Calculated properties

Compound; System; Theory; Remark; Result
baddeleyite (zirconium(IV) oxide); complex of a substitutional chlorine impurity at the oxygen site and interstitial hydrogen, charge +1, spin 1/2, on the O site with 3 Zr at a mean 2.09 Å, about C1 symmetry, nucleus: Zr with 7 O at 2.05 to 2.29 Å, 3.17 Å from the atom with the most spin; DD-PBE0 on HSE06 geometries; "not checked against measurements; this charge is never the stable one"; quadrupole coupling eQVzz/h of ⁹¹Zr -9.72 MHz
thermal Co(EtCp)2 + (CH3)2NNH2 ALD process for Co on the Co(0001) surface; doses: 10 Pa for 2 s then 100 Pa for 10 s, with 5 s purges; a mean-field microkinetic model on optB88-vdW//rev-vdW-DF2 (worse than guessing on published processes); "this model missed its lab check; the model has no sink for the precursor's carbon, so any that stays limits growth; saturation is unsure, as dense layers rebuild the surface; no growth of Co, with solid C favoured; that may be false, as this functional puts deposition too far uphill"; "net Co growth per cycle (100 °C) 0.00 atoms/nm²; net Co growth per cycle (200 °C) 0.00 atoms/nm²; net Co growth per cycle (300 °C) 0.00 atoms/nm²; net Co growth per cycle (400 °C) 0.00 atoms/nm²"